Simulation summary

added Ni atom in hydrogenated amorphous silicon carbide with 42% H (SiC:H), charge state 0, averaged over the lowest-energy site in each cell by r2SCAN meta-GGA (remark: this method missed its lab check; the glass is a bond-switching model) => distance from Ni to its nearest neighbor 1.77 angstrom